Simulation summary

[DD-PBE0 on HSE06 geometries] bixbyite In2O3 (space group Ia-3), Mg–Ti complex (Mg_In–Ti_In), charge +1, spin 1/2, on the In site with 6 O at a mean 2.18 Å and the In site with 6 O at a mean 2.19 Å, about C1 symmetry, nucleus: In with 6 O at 2.10 to 2.48 Å, 4.6 Å from the atom with the most spin (remark: a lower, rearranged state exists): quadrupole coupling eQVzz/h of ¹¹⁵In = -136 MHz, net spin on the atom (in its Voronoi cell) = 0.001 electrons
[B3LYP-D4/C-PCM with 12 explicit outer waters] aqueous [Hf(C7H4O3)(OH)2(H2O)3], capped trigonal prismatic, singlet, ligand bound by 1 carboxyl O and 1 phenolic O; ligand, in any protonation state: salicylate: mean bond length from Hf to the ligand's phenolic O = 2.091 Å, mean bond length from Hf to the ligand's carboxyl O = 2.169 Å, mean bond length from Hf to hydroxide = 2.066 Å, mean bond length from Hf to water = 2.313 Å, number of hydrogen bonds donated to the outer waters = 8, number of hydrogen bonds accepted from the outer waters = 6
[PBEsol on HSE06 geometries] wurtzite GaN (space group P63mc), Li on Ga's site next to Sc on Ga's site, charge 0, spin 1, about Cs symmetry, nucleus: Sc with 4 N at 2.02 to 2.11 Å, part of the defect, 4.61 Å from the atom with the most spin (remark: transition-metal guests' couplings missed their lab check): isotropic ⁴⁵Sc hyperfine coupling a = 0.83 MHz, axial ⁴⁵Sc hyperfine coupling b (A∥ = a + 2b) = 2.27 MHz
[PBEsol on r2SCAN geometries] excess Re atom in non-crystalline W36Si14N50, relaxed from the largest voids, site-averaged (remark: the same calculation in r2SCAN missed its lab check; a learned potential made the glass; the glass settled further at some sites; single hops understate the barrier to diffusion): barrier of the easiest single hop = 1.31 eV, solution energy at the easiest hop's saddle (against bulk Re) = 2.39 eV
[r2SCAN+rVV10 on rev-vdW-DF2 geometries] clean Ir(111), ordered monolayer of the alcohol C10H5F17O (R-OH → RO* + ½ H2, R = 1H,1H,2H,2H-perfluorodecyl) (remark: this kind of calculation missed its lab check): packing density with the lowest energy per molecule (out of 2.24, 2.62 and 3.14) = 3.14 molecules/nm²
[HSE06 on r2SCAN geometries] KTaO3 (space group Pm-3m), cubic perovskite structure, in tension along [110], other stresses relaxed (remark: the same calculation in r2SCAN missed its lab check; in r2SCAN an instability sets in before the peak): ideal tensile strength (estimated at r2SCAN's peak strain) = 66.5 GPa
[r2SCAN] amorphous multicomponent oxide with In, Ga and Zn cations in a mole ratio of 2:1:3, O atom (bonded to 4 Zn; 3.29 Å from the defect) at interstitial H (charge -1; as a hydroxyl; nearest metals Zn at 2.3 Å, In at 2.5 Å, Zn at 2.6 Å, In at 2.8 Å and In at 2.8 Å) (remark: not checked against measurements; a learned potential made the glass; it may ionize in a larger cell; metals trap two of the electrons, and in HSE06 such forms are almost never as stable as charge +1; without the cell's charged background, about 0.2 eV higher per unit of positive charge; with the core hole its sign may differ): initial-state O 1s binding-energy shift (relative to its element's mean in the defect-free film) = 0.05 eV, initial-state O 1s binding-energy shift (relative to the same atom without the defect) = 0.26 eV
[RPBE//r2SCAN+rVV10] InGaZnO4 (amorphous, OH coverage 6.9 nm⁻²), reaction OH* + EtSH → SEt* + H2O (surface group's replacement), A_cell = 1.16 nm² (remark: not checked against measurements; one patch of a glass that a learned potential made): adsorption energy before reaction (negative if bound) = 0.38 eV, reaction energy (from the separated reactants to the separated products, at the best site found) = -0.09 eV, reaction energy (from the separated reactants to the adsorbed products, before desorption) = 0.20 eV
[HSE06 on r2SCAN geometries] amorphous multicomponent oxide with In, Ga and Zn cations in a mole ratio of 3:2:1, Ga atom (neighbours O at 1.82, 1.83, 1.84 and 1.93 Å; nearest metal In at 3.10 Å; 2.08 Å from the defect) at an O vacancy (charge +2; the missing O was bonded to 1 In, 1 Ga and 1 Zn; nearest metals Ga at 2.1 Å, Zn at 2.1 Å, In at 2.2 Å, Ga at 3.1 Å and Ga at 3.3 Å) (remark: such values missed their lab check; a learned potential made the glass): quadrupole coupling C_Q of ⁷¹Ga = 29.7 MHz, field-gradient asymmetry η = 0.07
[r2SCAN+rVV10 with HSE06 band edges] zinc-blende CdTe (space group F-43m), O on Te's site, in the growth that favours it most, with chemical potentials relative to the elements of -2.63 eV for O and -1.03 eV for Te (remark: not checked against measurements): formation energy with Fermi level at valence band top (charge +2) = 2.29 eV, formation energy with Fermi level at valence band top (charge 0) = 1.31 eV, formation energy with Fermi level at valence band top (charge -1) = 2.98 eV, formation energy with Fermi level at valence band top (charge -2) = 4.91 eV, formation energy with Fermi level in mid gap = 1.31 eV
[DD-r2SCAN + one-dimensional multiphonon theory with HSE06 coupling] 4H-CSi, Al substitutional on C (Al_C), k configuration on the C sublattice, M(q = +5) = 0 μ_B, M(q = +4) = 1 μ_B (remark: it has rearranged away from the named sites; an unsure charge correction; the repulsion is overstated; such values missed their lab check badly, and real capture can be far faster): direct multiphonon capture cross-section at 300 K (hole capture at charge +4) = 2.7e-24 cm²
[HISS] interstitial oxygen near the interface between amorphous Al2O3 and the underlying amorphous In3GaZn2O8, host a-Al2O3, depth from interface 1: 1.3 Å, bonded neighbors: 2 O at q = +2, 3 Al at q = -2 (remark: one site in one model; includes a wider rearrangement of the stack; the defect moves or rebonds away from this site; not converged with the cell's size; its depth differs with its charge; the same calculation in HSE06 missed its lab check): effective correlation energy U (charge 0) = 0.90 eV, effective correlation energy U (charge -1) = -1.15 eV
[r2SCAN] Ar at the (10-12)[1-210] symmetric tilt grain boundary in hcp Ru, most stable site, one solute atom per 0.69 nm²: shortest Ar-Ru distance from the solute = 2.51 Å, Bader charge of the Ar solute = -0.13 e, Voronoi volume of the Ar solute = 16.5 Å³
[r2SCAN] amorphous oxide of In and Zn in the atomic ratio 1:2, In atom (bonded to 5 O; 3.79 Å from the defect) at an O vacancy holding one H (charge -1; as H on metal; the missing O was bonded to 2 In and 2 Zn; nearest metals Zn at 1.9 Å, In at 2.1 Å, Zn at 2.4 Å, In at 2.5 Å and Zn at 2.9 Å) (remark: not checked against measurements; a learned potential made the glass; it may ionize in a larger cell; metals trap two of the electrons, and in HSE06 such forms are almost never as stable as charge +1; includes a lasting rearrangement of the glass; without the cell's charged background, about 0.2 eV higher per unit of positive charge; with the core hole its sign may differ): initial-state In 1s binding-energy shift (relative to its element's mean in the defect-free film) = -0.11 eV, initial-state In 1s binding-energy shift (relative to the same atom without the defect) = -0.17 eV
[rev-vdW-DF2] surface reaction MoO2Cl2_ads → MoO2Cl_ads + Cl_ads on Mo(110) with 10.7 × 10¹⁴ cm⁻² of preadsorbed O, slab cell with a surface area of 1.12 nm² (remark: this method missed its lab check on clean surfaces' barriers; the layer has a lower arrangement that the search missed; the saddle has no imaginary mode on a rigid slab; the layer rearranges into a higher form than its reference, and a lower one may exist; DFT didn't follow the whole path): energy of the transition state relative to the gas-phase reactant = -2.66 eV, energy of the transition state less that on the clean surface, both relative to the gas = 1.83 eV
[PBEsol] low-cristobalite SiO2(101) (single-silanol coverage: 4.9 nm⁻²), band of the Si-O stretch of O bonded to Hf and Si (mixed with the Hf-O stretch of O bonded to Hf and Si; one mode per cell) at the reacting site before the step Hf-O-H* + TiCl4 → Hf-O-TiCl3* + HCl (earlier: HfCl4 binds at O-H and loses Cl as HCl, then H2O replaces the grafted group's Cl with OH, releasing HCl (three times)), 1.6 nm² per periodic cell (remark: such values missed their lab check in r2SCAN+rVV10): harmonic wavenumber = 1037 cm-1